Calculated properties

According to HSE06, the (110) facet of Pd-In compound Pd8In (I4/mmm) (5.9 Å thick film) has a workfunction of 4.99 eV. According to MACE-MPA-0 (machine-learned potential), Mg4Ag4Bi3Sb (I4mm) has an energy of mixing ΔE_mix (reference states: MgAgBi and MgAgSb, both in space group P4/nmm) of 5.190 meV per atom. At the PBEsol level, a (10-10)-cut slab of Zr-Co-Ga compound Zr2CoGa3 (~9 Å thick, indexed on the ordered crystal's axes, outermost Ga replaced by Sn) shows a density of states within about 0.2 eV of the Fermi energy of 0.941 states/eV per atom. At the r²SCAN level, a neutral O interstitial defect in potassium manganese fluoride (KMnF4) (P21/c) (calculated in a cell of 24 atoms) shows a greatest distance moved by any host atom of 1.232 Å. At the PBEsol level, a neutral Be monovacancy (site 1 of 4) in beryllium cadmium zinc telluride (Be4CdZn3Te8) (P3m1) (supercell size: 48 atoms, reference: pure elements) (remark: doubtful) shows a formation enthalpy of 1.77 eV. At the AM05 level, Mn substituting for Mo in NbMoSi (P-62m) (11.1% Mn) shows a density of states within about 0.4 eV of the Fermi energy of 0.432 states/eV per atom. According to LDA, Ta substituting for Zr in ZrPdSi (Pnma) (1 in 8) (remark: doubtful: it includes the strain energy of another functional's geometry) has a substitution energy E_sub of 1.25 eV. According to r2SCAN+D4, an As-on-O substitution (site 2 of 3) in Ca3TeO6 (P21/c) (1 in every 24 substituted) has a net spin magnetic moment per cell of 1 μ_B and a largest on-site spin moment of 0.415 μ_B. According to HSE06, Ir substituting for Si in SrSiO3 (Pm-3m) (25% Ir) (remark: doubtful: the run may have ended in a false, metastable or unconverged electronic or spin state) has a calculated largest spacing between adjacent energy levels near the Fermi level of 2.771 eV, a calculated occupied-unoccupied gap of 0.232 eV and a largest on-site spin moment of 0.555 μ_B. According to PBEsol, a Sb-on-As substitution in uranium arsenide (U3As4) (I-43d) (1 in every 16 substituted) has a substitution energy E_sub of 1.13 eV. According to HSE06, a Ge-on-Al substitution (site 1 of 2) in Mg-Zr-Al compound MgZr12Al3 (P4/mmm) (1 in every 6 substituted) has a density of states within about 0.4 eV of the Fermi energy of 0.712 states/eV per atom. At the r²SCAN level, B substituting for Se (3-fold site) in Mo3Se4 (R-3) (1 in 16) (remark: doubtful: the result may have an error that comes from the set-up or the analysis) shows a calculated largest spacing between adjacent energy levels near the Fermi level of 0.206 eV. Experimentally, undoped Mo3Se4 (Chevrel phase, R-3) has a band gap of 0 eV (a metal, no gap).